## CsAgFe2Br8 [#147]
r²SCAN+U+rVV10 results
calculated VBM–CBM gap: 1.6 eV

## Ti5Bi2As2 [#64]
r2SCAN results
calculated VBM–CBM gap: 0.0 eV

## K5NbO5 [#15]
HSE06 results
calculated VBM–CBM gap: 4.2 eV

## CsUSeS [#160]
HSE06 results
calculated VBM–CBM gap: 0.6 eV